At the r²SCAN with spin–orbit coupling level, holes in indium sesquioxide (Pnma, orthorhombic) (remark: The undoped crystal's own electrons and holes change the coefficient by 10 μV/K or more up to 10¹⁸ per cm³ at 600 K and up to 10¹⁹ at 900 K, and the second set's often at heavier doping and lower temperature too. Those values, of which some even have their sign reversed, hang on the gap, and on giving electrons and holes the same relaxation time. r2SCAN usually makes a gap too narrow. HSE06 gives these bands a gap of 1.68 eV) shows a maximum S²σ/τ at 300 K of 16 ×10¹⁰ W/(m K² s), a maximum S²σ/τ at 600 K of 23 ×10¹⁰ W/(m K² s) and a maximum S²σ/τ at 900 K of 24 ×10¹⁰ W/(m K² s). At the r2SCAN meta-GGA level, the magnesium beryllium selenide MgBeSe2 (I-42d, tetragonal) shows a % change in a per 1% change in cell volume of 0.27 and a percent c-axis strain at 1% volumetric strain of 0.45. At the PBEsol with spin–orbit coupling level, the palladium thallium phosphide Pd5TlP (P4/mmm, tetragonal) shows a superconducting critical temperature T_c at μ* = 0.10 of 0.00 K and a superconducting critical temperature T_c at μ* = 0.16 of 0.00 K. According to HSE06 with spin–orbit coupling, electrons in Ba3Se2S (Immm) has a Seebeck coefficient S at T = 600 K and doping concentration 1e+18 cm⁻³ of -585 μV/K, a Seebeck coefficient S at T = 600 K and doping concentration 1e+19 cm⁻³ of -388 μV/K, a Seebeck coefficient S at T = 600 K and doping concentration 1e+20 cm⁻³ of -198 μV/K and a Seebeck coefficient S at T = 600 K and doping concentration 1e+21 cm⁻³ of -62 μV/K. According to r²SCAN+rVV10 and r²SCAN, SiSF2 (Pnna, orthorhombic) has a position of the strongest infrared absorption band of 501 cm-1, an IR intensity of the most intense mode of 323 km/mol, a total infrared intensity of 1220 km/mol and a highest infrared-active longitudinal optical mode frequency of 975 cm-1. According to r²SCAN with spin–orbit coupling, the barium strontium calcium telluride Ba2SrCa3Te6 (C2/m, monoclinic) has a S (undoped, 900 K) of -264 μV/K. At the r2SCAN meta-GGA level, the bismuth ruthenium selenide BiRuSe (P2_1/c, monoclinic) (remark: without LO-TO splitting) shows a maximum zone-center phonon frequency (no LO-TO splitting) of 272 cm-1. According to r2SCAN meta-GGA, praseodymium oxyselenide (P-3m1, trigonal) has a constant-volume specific heat capacity at 298 K of 0.280 J/(g K).